Simulation summary

DD-PBE0 on HSE06 geometries predicts that Ir on Si's site in 4H-SiC [P63mc] (4H polytype, charge -1, spin 1, on the hexagonal site of Si, about Cs symmetry, nucleus: Si with 4 C at 1.84 to 1.89 Å, 3.12 Å from the atom with the most spin) (remark: the ground state is unsure; the isotropic part lacks core polarization) has an isotropic ²⁹Si hyperfine coupling a of -11.9 MHz and an axial ²⁹Si hyperfine coupling b (A∥ = a + 2b) of -0.82 MHz.